Simulation summary

| compound | space group | case | method | result |
|---|---|---|---|---|
| Fe2Ir3 | I4/mmm | u: 6.6, j: 1.0, double counting: fixed, kelvin: 600 | r2SCAN+DMFT at 600 K with U = 6.6 eV, J = 1 eV and a fixed double counting, paramagnetic | PM-state E_gap (DMFT) 0.0 eV; largest long-time local moment (z component, paramagnetic DMFT) 1.90 μ_B; largest equal-time local moment along one axis in DMFT 2.49 μ_B |
| CaMg2Ni9 | R-3m | - | r2SCAN+DMFT at 600 K with a fixed double counting, paramagnetic | PM-state E_gap (DMFT) 0.0 eV; instantaneous local moment (DFT+DMFT) 0.968 μ_B; long-lived local magnetic moment (DMFT) 0.17 μ_B |
| ScNi5 | F-43m | double counting: fixed, bands: r2scan, kelvin: 600 | r2SCAN+DMFT at 600 K with a fixed double counting, paramagnetic | PM-state E_gap (DMFT) 0.0 eV; largest long-time local moment (z component, paramagnetic DMFT) 0.38 μ_B; largest equal-time local moment along one axis in DMFT 1.01 μ_B |
| La2Co3 | Cmce | - | PBEsol+DMFT at 600 K with a fixed double counting, paramagnetic | PM-state E_gap (DMFT) 0.0 eV; effective mass enhancement from dynamical mean-field theory 2.11; DMFT Sommerfeld coefficient C_el/T per formula unit 61.9 mJ/(mol K²); largest equal-time local moment along one axis in DMFT 1.57 μ_B; largest long-time local moment (z component, paramagnetic DMFT) 0.63 μ_B |